DFT results

Q: What does r2SCAN give for In substituting for Hf in Co2HfSi2 (space group I4/mmm) (20% In)?
A: The lattice constant a is 3.730 Å, the lattice constant c is 9.502 Å, the mean distance from the doped site to its 16 nearest neighbours is 2.954 Å and the change in volume per atom is 1.150 %.

Q: What does PET-MAD-S 1.6 (machine-learned potential) give for monoclinic RhAu3Cu4 (space group C2/m, no. 12)?
A: The volume is 14 Å³/atom.

Task: estimate the HSE06 result for rhombohedral Ga4N3P (space group R3m, no. 160).
Answer: calculated band gap 0.0 eV

Q: What does PBEsol give for a thin film exposing the (100) face of MgHfBi (~11 Å thick ({110} of the parent tetragonal lattice), outermost Mg replaced by Cd)?
A: The mean distance to the nearest neighbour is 2.992 Å, the height between the outermost atoms is 9.146 Å and the distance from a replaced site to the nearest atom of the rest of the film is 3.125 Å.

Q: What does r²SCAN+D3(BJ)-ATM give for the orthorhombic Ag3AuS2 (010) surface (space group Ibam, no. 72) (slab thickness = 6.3 Å)?
A: The electron affinity is 3.1 eV.

Task: estimate the CAM-B3LYP result for neutral cobalt on the actinium site (Co_Ac) in monoclinic Ac2CoSnO6 (space group C2/m, no. 12) (supercell of 30 atoms) (remark: not the ground state).
Answer: calculated gap between filled and empty levels 3.855 eV, net spin moment of the cell 13 μB and largest spin moment on one atom 3.176 μB

Task: estimate the PET-OMat-S (machine-learned potential) result for the tetragonal ordered Ta0.8Nb0.2 (001) surface (space group I4/m, no. 87) (slab thickness = 8.2 Å).
Answer: surface energy 2.4 J/m2

Q: What does r2SCAN give for the rutile WO2 (101) surface (space group P42/mnm, no. 136) (slab thickness = 7.1 Å)?
A: The mean distance to the nearest neighbour is 1.917 Å, the distance between the film's outermost nuclei is 5.816 Å and the shortest distance between two atoms is 1.851 Å.